| Formula | Symmetry | Method | Drude plasma frequency [eV] | Root-mean-square Fermi velocity [×10⁵ m/s] | Product of electrical resistivity ρ and carrier mean free path λ [×10⁻¹⁶ Ω m²] | Minimum plasma frequency [eV] | ωp,max [eV] | Best-axis ρλ [×10⁻¹⁶ Ω m²] |
|---|---|---|---|---|---|---|---|---|
| Ca4Sn5Ge2 | P2/m, no. 10 | DFT-r2SCAN | 3.76 | 6.38 | 23.3 | 3.64 | 3.99 | 21.5 |
| Sr5Ca2 | C2/c, no. 15 | DFT-r2SCAN | 0.80 | 1.77 | 155 | 0.60 | 1.07 | 90.4 |